DFT results

F on O's site in amorphous In-Ga oxide (In:Ga = 1:1), at an O site originally bonded to In at 2.05 Å, In at 2.06 Å, In at 2.09 Å, Fermi level at the conduction band minimum, against ½F2 and ½O2 by HISS (remark: a learned potential made the glass; not checked against measurements; one site in one model) => formation energy (charge +1) -0.39 eV
interstitially incorporated N₂ molecule in amorphous indium-gallium oxide (In:Ga molar ratio of 1:5), at a site beside a void where it rests at charge 0 as an N2 molecule, with N bonded to no metal, and N bonded to no metal, Fermi level at the conduction band minimum, against N2 gas by DD-PBE0 (remark: a learned potential made the glass; not checked against measurements; without dispersion; one site in one model) => formation energy (charge 0) 0.80 eV
O-site N in amorphous Ga-Zn mixed oxide ([Ga]:[Zn] = 1:1), at an O site originally bonded to Ga at 1.88 Å, Ga at 1.88 Å, Ga at 1.97 Å, Fermi level at the conduction band minimum, against ½N2 and ½O2 by HISS (remark: a learned potential made the glass; not checked against measurements, and a related check on crystals missed; one site in one model) => formation energy (charge +1) 6.69 eV, formation energy (charge -1) 2.78 eV
CH₃CH₂O adsorbed on Rh(111) with a precoverage of 9.9 CO nm⁻², 1.01 nm² cell by rev-vdW-DF2 (remark: this method missed its lab check on clean surfaces) => formation energy (against CH4(g), H2O(g) and H2(g)) 1.71 eV, change in adsorption energy from the clean surface (positive if weaker) 0.51 eV
nitrogen substituting for oxygen in amorphous indium gallium zinc oxide (In:Ga:Zn = 2:1:1), at an O site originally bonded to Ga at 1.86 Å, Ga at 1.88 Å, Zn at 2.10 Å, In at 2.14 Å, Fermi level at the conduction band minimum, against ½N2 and ½O2 by r2SCAN (remark: a learned potential made the glass; not checked against measurements, and a related check on crystals missed; one site in one model) => formation energy (charge +1) 5.43 eV, formation energy (charge -1) 3.90 eV
SiCl adsorbed on Ru(0001) by RPBE//rev-vdW-DF2 (remark: the same calculation in rev-vdW-DF2 missed its lab check) => formation energy (against SiH4(g), HCl(g) and H2(g)) -2.10 eV
atomic H on Br-precovered Mo(110) (6.2 Br/nm²), 1.12 nm² cell by optB88-vdW//rev-vdW-DF2 (remark: the same calculation in rev-vdW-DF2 missed its lab check on clean surfaces) => formation energy (against H2(g)) -0.58 eV, change in adsorption energy from the clean surface (positive if weaker) 0.09 eV
interstitial O in amorphous InGaZnO4 of low density (5.53 g/cm³), at a site where it rests at charge 0 as a peroxide ion, with O bonded to Zn at 2.00 Å, In at 2.12 Å, Zn at 2.35 Å, In at 2.64 Å, and O bonded to In at 2.09 Å, Fermi level at the conduction band minimum, against ½O2 by HSE06 (relaxed in HSE06) (remark: a learned potential made the glass; not checked against measurements, and a related check on crystals missed; one site in one model) => formation energy (charge 0) 1.05 eV, formation energy (charge -2) -2.02 eV
CHC/Ir(111) by RPBE//rev-vdW-DF2 (remark: the same calculation in rev-vdW-DF2 missed its lab check) => formation energy (against CH4(g) and H2(g)) 3.21 eV
Ru(CH3C(O)CC(CH3)O)(acac)2 adsorbed on Ru/Si-terminated CsCl-type RuSi(110), acac: acetylacetonate by optB88-vdW//rev-vdW-DF2 (remark: the same calculation in rev-vdW-DF2 missed its lab check) => formation energy (against Ru(s), CH4(g), H2O(g) and H2(g)) 14.00 eV
atomic Ti adsorbed on Si-terminated C54-TiSi2(111) precovered with 2.2 Ti(Cp) per nm², 1.82 nm² cell by rev-vdW-DF2 (remark: this method missed its lab check on clean surfaces; the program warned about an electronic state) => formation energy (against Ti(s)) 0.11 eV
O-site F in amorphous In-Zn mixed oxide ([In]:[Zn] = 1:3), at an O site originally bonded to Zn at 1.95 Å, Zn at 1.99 Å, Zn at 2.04 Å, In at 2.08 Å, Fermi level at the conduction band minimum, against ½F2 and ½O2 by DD-PBE0 (remark: a learned potential made the glass; not checked against measurements; one site in one model; may include the glass's own relaxation) => formation energy (charge +1) -0.59 eV
Ga-on-Hf substitutional defect near the amorphous HfO₂/amorphous InGaZn₄O₇ heterointerface, 3.8 Å into the amorphous HfO2 from interface 1, at a site bonded to 7 O, Fermi level at the VBM of amorphous InGaZn4O7, against α-Ga and hcp Hf by r2SCAN (remark: one site in one model; includes a wider rearrangement of the stack; its depth differs with its charge; not checked against measurements) => formation energy (charge +1) 6.49 eV, formation energy (charge -1) 7.79 eV
Mo(CH₃NCH₂)* on the Si-terminated hexagonal MoSi₂(101̄1) surface by rev-vdW-DF2 (remark: this method missed its lab check) => formation energy (against Mo(s), CH4(g), NH3(g) and H2(g)) 2.04 eV
Ni(PF₃) on Ni-terminated δ-Ni₂Si(100), axes b < a < c by rev-vdW-DF2 (remark: this method missed its lab check) => formation energy (against Ni(s), HF(g), PH3(g) and H2(g)) -2.98 eV
Pt(cyclo[CH2CH2CHCHCH2CHCHCH]) adsorbed on Si-terminated PtSi(011) (axes b < a < c) by r2SCAN+rVV10//rev-vdW-DF2 (remark: the same calculation in rev-vdW-DF2 missed its lab check) => formation energy (against Pt(s), CH4(g) and H2(g)) 6.85 eV
an interstitial N2 molecule in amorphous In-Ga-Zn oxide (In:Ga:Zn = 1:4:1), at a site beside a void where it rests at charge 0 as an N2 molecule, with N bonded to no metal, and N bonded to no metal, Fermi level at the conduction band minimum, against N2 gas by HSE06 (remark: a learned potential made the glass; not checked against measurements; without dispersion; one site in one model) => formation energy (charge 0) 1.67 eV
CHCHCHCHCC adsorbed on Mo/N-terminated β-Mo2N(001) by RPBE//rev-vdW-DF2 (remark: the same calculation in rev-vdW-DF2 missed its lab check) => formation energy (against CH4(g) and H2(g)) 7.75 eV
molecular N₂ trapped interstitially in an amorphous In/Ga/Zn oxide, In:Ga:Zn = 1:1:2, at a site beside a void where it rests at charge 0 as an N2 molecule, with N bonded to no metal, and N bonded to no metal, Fermi level at the conduction band minimum, against N2 gas by DD-PBE0 (remark: a learned potential made the glass; not checked against measurements; without dispersion; one site in one model; includes a lasting rearrangement of the glass) => formation energy (charge 0) 1.32 eV
single N-for-O substitution in amorphous-phase Ga₂O₃, at an O site originally bonded to Ga at 1.82 Å, Ga at 1.84 Å, Ga at 1.89 Å, Fermi level at the conduction band minimum, against ½N2 and ½O2 by r2SCAN (remark: a learned potential made the glass; not checked against measurements, and a related check on crystals missed; one site in one model) => formation energy (charge +1) 5.50 eV, formation energy (charge -1) 3.52 eV
Ta(CH₃OH)(CH₃O)₃N on N-terminated ε-TaN(101̄1) by RPBE//rev-vdW-DF2 (remark: the same calculation in rev-vdW-DF2 missed its lab check) => formation energy (against Ta(s), CH4(g), H2O(g), NH3(g) and H2(g)) 0.44 eV
nitrogen substituting for oxygen in amorphous indium gallium zinc oxide (In:Ga:Zn = 3:2:1), at an O site originally bonded to Ga at 1.97 Å, In at 2.12 Å, In at 2.19 Å, In at 2.22 Å, Fermi level at the conduction band minimum, against ½N2 and ½O2 by HSE06 (relaxed in HSE06) (remark: a learned potential made the glass; not checked against measurements, and a related check on crystals missed; one site in one model) => formation energy (charge +1) 5.82 eV, formation energy (charge 0) 4.71 eV, formation energy (charge -1) 4.08 eV
CH₃CH₂CH₂C* on NiSi(010) (Ni/Si termination, cell with b < a < c) by RPBE//rev-vdW-DF2 (remark: the same calculation in rev-vdW-DF2 missed its lab check) => formation energy (against CH4(g) and H2(g)) 3.71 eV
CHNH₂ surface species on an WSi₂(112) slab (tetragonal, Si-terminated) by RPBE//rev-vdW-DF2 (remark: the same calculation in rev-vdW-DF2 missed its lab check; the surface itself rearranges) => formation energy (against CH4(g), NH3(g) and H2(g)) 1.83 eV
Ti(NH3)Cp2 adsorbed on N/Ti-terminated TiN(100) by r2SCAN+rVV10//rev-vdW-DF2 (remark: the same calculation in rev-vdW-DF2 missed its lab check) => formation energy (against Ti(s), CH4(g), NH3(g) and H2(g)) 9.90 eV
O vacancy near the amorphous HfO₂/amorphous Al₂O₃ interface, 1.7 Å into the amorphous HfO2 from interface 2, at a site bonded to 1 Al + 2 Hf, Fermi level at the VBM of amorphous HfO2, against O2 molecules by HSE06 (remark: one site in one model; includes a wider rearrangement of the stack; not converged with the cell's size; a lower structure may be missing; not checked against measurements) => formation energy (charge +2) -2.46 eV
interstitially incorporated H₂ molecule in amorphous indium-zinc oxide (In:Zn molar ratio of 5:1), mean over sites beside voids, Fermi level at the conduction band minimum, against H2 gas by HSE06 (relaxed in HSE06) (remark: a learned potential made the glass; not checked against measurements) => formation energy (charge 0, where H2 stays whole) 0.24 eV
molecular O₂ trapped interstitially in an amorphous In/Ga/Zn oxide, In:Ga:Zn = 1:3:2, at a site beside a void where it rests at charge 0 as a triplet O2 molecule, with O bonded to no metal, and O bonded to no metal, Fermi level at the conduction band minimum, against O2 gas by HISS (remark: a learned potential made the glass; not checked against measurements, and a related check on crystals missed; without dispersion; one site in one model) => formation energy (charge 0) 1.06 eV, formation energy (charge -1) -0.06 eV, formation energy (charge -2) -0.86 eV
O-site N in amorphous In-Ga mixed oxide ([In]:[Ga] = 3:1), at an O site originally bonded to In at 2.14 Å, In at 2.19 Å, In at 2.28 Å, Fermi level at the conduction band minimum, against ½N2 and ½O2 by HSE06 (relaxed in HSE06) (remark: a learned potential made the glass; not checked against measurements, and a related check on crystals missed; one site in one model) => formation energy (charge +1) 4.74 eV, formation energy (charge 0) 4.70 eV, formation energy (charge -1) 4.16 eV
near-interfacial oxygen vacancy in the Si₄O₅N₂/Si(001) system, 0.6 Å into the Si from interface 2, at a site bonded to 2 Si, Fermi level at the VBM of Si, against O2 molecules by HSE06 (remark: one site in one model; a nearby site is lower; a lower state of another sort isn't counted; not checked against measurements) => formation energy (charge 0) 4.08 eV
an interstitial N2 molecule in amorphous In-Ga-Zn oxide (In:Ga:Zn = 3:1:1), at a site beside a void where it rests at charge 0 as an N2 molecule, with N bonded to In at 2.62 Å, and N bonded to no metal, Fermi level at the conduction band minimum, against N2 gas by HSE06 (remark: a learned potential made the glass; not checked against measurements; without dispersion; one site in one model) => formation energy (charge 0) 1.44 eV
one added water molecule (whole or as two hydroxyls) in amorphous In-Zn oxide (In:Zn = 1:2), at a site beside a void where it rests at charge 0 as two hydroxyls, with O bonded to Zn at 1.99 Å, In at 2.18 Å, In at 2.36 Å, and O bonded to In at 2.20 Å, In at 2.21 Å, Zn at 2.46 Å, Fermi level at the conduction band minimum, against water vapour by DD-PBE0 (remark: a learned potential made the glass; not checked against measurements, and a related check on crystals missed; without dispersion; one site in one model) => formation energy (charge 0) -1.19 eV